Computed values

Crystal  Symmetry  Method  Occupation n_2p per N atom  Barycentre of the filled part of the N 2p band referenced to the valence band edge Ev [eV]  Occupation n_3p per S atom  Barycentre of the filled part of the S 3p band referenced to the valence band edge Ev [eV]  Occupation n_4p per Br atom  Barycentre of the filled part of the Br 4p band referenced to the valence band edge Ev [eV]
triclinic C₁₇H₁₆BrNO₃S  P1̄  r²SCAN+rVV10  3.5  -5.47  1.5  -7.73  5.0  -2.65